First-principles data

TaY$_{2}$S$_{5}$ (P$\bar{3}$, no. 147) by r2SCAN+rVV10 → density 4.62 g/cm³, energy above competing phases 53 meV/atom, cohesive energy 5.97 eV/atom
LiFe(SO4)F (P-1) by r2SCAN+U → density 3.32 g/cm³, energy above competing phases 14 meV/atom; vs experiment: LiFe(SO4)F (triclinic, P-1): density 3.23 g/cm³
SnTa$_{4}$ (R$\bar{3}$m, no. 166) by r²SCAN → density 15.01 g/cm³, cohesive energy 7.00 eV/atom, states at Fermi level 0.742 per eV per atom
LaNiInRuO6 (P21/c) by r2SCAN+U → density 6.84 g/cm³, energy above competing phases 86 meV/atom
Zn$_{2}$PtSc (P4/mmm, no. 123) by r²SCAN → density 9.62 g/cm³, cohesive energy 3.80 eV/atom, states at Fermi level 0.482 per eV per atom
C49 hafnium disilicide (Cmcm, no. 63) by r²SCAN → density 8.02 g/cm³, cohesive energy 5.79 eV/atom, states at Fermi level 0.21 per eV per atom; vs experiment: density 7.98 g/cm³
Sn$_{3}$Co$_{3}$As$_{4}$ (P2$_{1}$/c, no. 14) by r2SCAN+rVV10 → density 7.82 g/cm³, energy above competing phases 47 meV/atom, cohesive energy 3.90 eV/atom, states at Fermi level 0.36 per eV per atom
NbSn$_{3}$Te$_{5}$ (P1, no. 1) by r2SCAN+rVV10 → density 6.59 g/cm³, energy above competing phases 19 meV/atom, cohesive energy 3.65 eV/atom, states at Fermi level 0.27 per eV per atom
lanthanum nickel manganite (P321, no. 150) by r2SCAN+U → density 6.75 g/cm³
Fe$_{2}$BaN$_{2}$ (Ibam, no. 72) by r²SCAN → density 5.15 g/cm³, energy above competing phases 27 meV/atom, cohesive energy 4.63 eV/atom
AgGaSn2Bi4 (Cm) by r2SCAN+rVV10 → density 8.44 g/cm³, energy above competing phases 22 meV/atom, cohesive energy 2.90 eV/atom, states at Fermi level 0.13 per eV per atom
indium (P6/mmm, no. 191), spin polarization neglected by r²SCAN → density 7.04 g/cm³, cohesive energy 2.38 eV/atom, states at Fermi level 0.553 per eV per atom; vs experiment: In (body-centered tetragonal, I4/mmm): cohesive energy 2.6 eV per atom (0 K); In (face-centred tetragonal, I4/mmm): density 7.29 g/cm³ (293 K, X-ray diffraction)